Crystal, Space group, Case, Functional, RPBE adsorption energy of H [eV]
AlW(110) slab, P4/nmm, slab: large, RPBE, -0.65
Ta₃SiC(130) slab, Cmcm, -, RPBE, -0.72